Calculated properties

pristine (0001) facet of Ti, ordered monolayer of the phosphonic acid C4H11O3P (R-PO(OH)2 → RPO3H* + ½ H2, R = butyl), molecules packed at 3.85 per nm², 2 to a cell by optB88-vdW on rev-vdW-DF2 geometries (remark: this kind of calculation missed its lab check; r2SCAN+rVV10's magnetism here may be an artefact; such changes were mostly too negative; noisy by about 0.05 eV; without spin, though the layer may be magnetic) -> change in work function on coating -1.99 eV
bare GaN(10-10), ordered monolayer of the alcohol C10H5F17O (R-OH → RO* + H*, R = 1H,1H,2H,2H-perfluorodecyl, H* on a surface anion), 3.04 molecules per nm², 1 per cell by r2SCAN+rVV10 on rev-vdW-DF2 geometries (remark: this kind of calculation missed its lab check; such changes were mostly too negative) -> change in work function on coating (the step in the vacuum level, with no band bending) 0.92 eV
rutile GeO2, clean (110) surface, ordered monolayer of the sulfonic acid C6H6O3S (R-SO3H → RSO3* + H*, R = phenyl, H* on a surface anion), molecules packed at 2.8 per nm², 1 to a cell by r2SCAN+rVV10 on rev-vdW-DF2 geometries (remark: this kind of calculation missed its lab check; sensitive to the slab's thickness; such changes were mostly too negative) -> change in work function on coating (the step in the vacuum level, with no band bending) -2.47 eV
bare RuAl(110), ordered monolayer of the thiol C18H38S (R-SH → RS* + ½ H2, R = octadecyl), 3.19 molecules per nm², 2 per cell by optB88-vdW on rev-vdW-DF2 geometries (remark: this kind of calculation missed its lab check; r2SCAN+rVV10's magnetism here may be an artefact; such changes were mostly too negative; noisy by about 0.05 eV) -> change in work function on coating -1.01 eV
bare monoclinic WO3(001), ordered monolayer of the thiol C6HF5S (R-SH → RS* + H*, R = pentafluorophenyl, H* on a surface anion), 1.84 molecules per nm², 1 per cell by r2SCAN+rVV10 on rev-vdW-DF2 geometries (remark: this kind of calculation missed its lab check; such changes were mostly too negative; protons moved, so the layer isn't quite the equation's product) -> change in work function on coating (the step in the vacuum level, with no band bending) -0.42 eV
pristine (111) facet of Ir, ordered monolayer of the alcohol C10H5F17O (R-OH → RO* + ½ H2, R = 1H,1H,2H,2H-perfluorodecyl), molecules packed at 3.14 per nm², 2 to a cell by BEEF-vdW on rev-vdW-DF2 geometries (remark: this kind of calculation missed its lab check; such changes were mostly too negative) -> change in work function on coating 0.16 eV
bare rutile SnO2(110), ordered monolayer of the phosphonic acid C6H2F5O3P (R-PO(OH)2 → RPO3H* + H*, R = pentafluorophenyl, H* on a surface anion), 1.86 molecules per nm², 2 per cell by rev-vdW-DF2 (remark: this kind of calculation missed its lab check; sensitive to the slab's thickness; such changes were mostly too negative; protons moved, so the layer isn't quite the equation's product) -> change in work function on coating (the step in the vacuum level, with no band bending) -0.04 eV
pristine (0001) facet of Ru, ordered monolayer of the thiol C6H5F9S (R-SH → RS* + ½ H2, R = 1H,1H,2H,2H-perfluorohexyl), molecules packed at 2.65 per nm², 1 to a cell by rev-vdW-DF2 (remark: this kind of calculation missed its lab check; such changes were mostly too negative) -> change in work function on coating -0.32 eV
pristine (111) facet of Al, ordered monolayer of the alkyne C14H26 (R-C≡CH → RCC* + ½ H2, R = dodecyl), molecules packed at 4.84 per nm², 1 to a cell by r2SCAN+rVV10 on rev-vdW-DF2 geometries (remark: this kind of calculation missed its lab check; such changes were mostly too negative; a thicker slab binds a little more weakly) -> change in work function on coating -1.57 eV
pristine (110) facet of Ta, ordered monolayer of the alkyne C12H5F17 (R-C≡CH → RCC* + ½ H2, R = 1H,1H,2H,2H-perfluorodecyl), molecules packed at 3.72 per nm², 2 to a cell by rev-vdW-DF2 (remark: this kind of calculation missed its lab check; such changes were mostly too negative) -> change in work function on coating 0.82 eV
bare (001)-oriented monoclinic ZrO2 surface, ordered monolayer of the phosphonic acid C10H6F17O3P (R-PO(OH)2 → RPO3H* + H*, R = 1H,1H,2H,2H-perfluorodecyl, H* on a surface anion), molecules packed at 2.48 per nm², 2 to a cell by r2SCAN+rVV10 on rev-vdW-DF2 geometries (remark: this kind of calculation missed its lab check; such changes were mostly too negative; the surface may rebuild to a lower form; protons moved, so the layer isn't quite the equation's product; includes a rearrangement of the surface) -> change in work function on coating (the step in the vacuum level, with no band bending) -0.31 eV
bare Ag(111), ordered monolayer of the carboxylic acid C11H5F17O2 (R-COOH → RCOO* + ½ H2, R = 1H,1H,2H,2H-perfluorodecyl), 2.32 molecules per nm², 1 per cell by r2SCAN+rVV10 on rev-vdW-DF2 geometries (remark: this kind of calculation missed its lab check; such changes were mostly too negative) -> change in work function on coating 0.62 eV